First-principles data

tetragonal Ca₂HFBr₂ (No. 115) | r²SCAN+D3(BJ) | bulk modulus K: 30 GPa
Se (C2/c) | r²SCAN+D3(BJ) (remark: doubtful: it relaxed to a cell whose proportions differ from the given one's by over 8%) | bulk modulus K: 14 GPa [measured: Se (hexagonal, P3121): bulk modulus = 9.27 GPa (piston displacement)]
SnGe4Si (I-4m2) | PBEsol | bulk modulus K: 65 GPa
tetragonal Pd₅Cu₄ (No. 139) | MEAM (force field) | bulk modulus K: 175 GPa
hexagonal TiMoS₄ (No. 187) | GFN1-xTB (tight binding) (remark: doubtful: it relaxed to a cell whose proportions differ from the given one's by over 8%) | bulk modulus K: 55 GPa
tetragonal VPd₃Cu₂ (No. 123) | PBEsol | bulk modulus K: 196 GPa
monoclinic Pd₂Co₂Ni₂SiGe₂ (No. 6) | SevenNet-0 (machine-learned potential) | bulk modulus K: 175 GPa
tetragonal Ag₂ClI (No. 122) | GFN1-xTB (tight binding) | bulk modulus K: 40 GPa
Br2ICl (C2/m) | vdW-DF | bulk modulus K: 8 GPa
monoclinic Ba₂SrIn₂As₃P (No. 8) | MACE-MPA-0+D3(BJ) (machine-learned potential) | bulk modulus K: 43 GPa
orthorhombic Ra₂PdO₃ (No. 71) | PBEsol | bulk modulus K: 92 GPa
Hf₂CSe MAX phase | PET-MAD-S 1.6 (machine-learned potential) | bulk modulus K: 154 GPa
orthorhombic Ta₂C (No. 62) | r2SCAN | bulk modulus K: 274 GPa
NbIr3 (P63/mmc) | PBEsol | bulk modulus K: 346 GPa
monoclinic NaLi₂AgIn₂Ga₂S₈ (No. 5) | PET-OMAD-S (machine-learned potential) | bulk modulus K: 45 GPa
hexagonal Cd₂Cu₃Si (No. 194) | MACE-MPA-0 (machine-learned potential) | bulk modulus K: 100 GPa